Q: What does PBEsol give for indium incorporated on the palladium sublattice (In_Pd) in PdPt₃CaB (P6/mmm) (1 in every 6 substituted)?
A: The electronic DOS in a window of about ±0.4 eV centered on the Fermi energy is 0.385 states/eV per atom.